- ordered W0.75Mo0.25Te2 (P-6m2), (0001) biaxial strain, ε = -1.5%: rev-vdW-DF2 out-of-plane strain normal to (0001) 0.772 %
- Al1 Sb1 (Cmcm): r2SCAN ρ_calc 4.949 g/cc, mean nearest-neighbor separation 2.739 Å, unit cell dimension a 5.463 Å, b-axis lattice constant 6.850 Å, unit-cell edge length c 5.336 Å, d_min(Al–any atom) 2.739 Å [measured: Al1 Sb1 (cubic, F-43m): density 4.26 g/cm³ (298 K)]
- ScInN2 (R-3m): PW91 modulus of rigidity (Hill average) 103.8 GPa, isotropic Young's modulus in the Voigt–Reuss–Hill (VRH) scheme 260.6 GPa, stiffness matrix element C11 356.9 GPa, stiffness matrix element C12 101.1 GPa, stiffness matrix element C13 87.43 GPa
- HfZrGe2O8 (I-4), +1% uniaxial strain along [110]: HSE06@PBE calculated electronic band gap 5.8 eV
- ordered Si0.5Sn0.5 (Cm), (010) biaxial strain, ε = +2%: PET-OMAD-S (machine-learned potential) mean atomic volume 27 Å3/atom
- Ga1 Mn3 N1 (Pm-3m), sheared by +3.6% between the [110] and [001] axes: LDA net magnetization 0.6 μB/atom
- Pt5S4 (P21/c): GFN1-xTB (tight binding) DOS near E_F (about ±0.4 eV) 0.437 states/eV per atom, modulus of rigidity (Hill average) 41.09 GPa, isotropic Young's modulus in the Voigt–Reuss–Hill (VRH) scheme 111.8 GPa, polycrystalline Poisson's ratio ν (Hill average) 0.360, longitudinal sound velocity v_l (polycrystalline) 4.105 km s⁻¹, aggregate shear-wave velocity V_S 1.919 km s⁻¹
- CeOS (F-43m): PBEsol unit cell dimension a 6.016 Å, ρ_calc 5.741 g/cc, mean nearest-neighbor separation 2.605 Å
- Ag1 Fe5 Ni4 Pt2 (Pmm2): PBEsol mean atomic volume 12 Å3/atom
- L12 TiPd3 (Pm-3m), on the lattice of TiZn3: PBE (remark: doubtful) DOS near E_F (about ±0.2 eV) 0.370 states/eV per atom, mean magnitude of the group velocity on the Fermi surface 2.373 10⁵ m/s
- CoPbH3 (Cmcm), at 2 GPa: r2SCAN DOS near E_F (about ±0.2 eV) 0.425 states/eV per atom
- B1 Dy1 Fe3 (Imma): PBE (remark: 4f levels left out) calculated band gap on the k-point mesh, which may exceed the true gap (0 if below 0.1 eV) 0.00 eV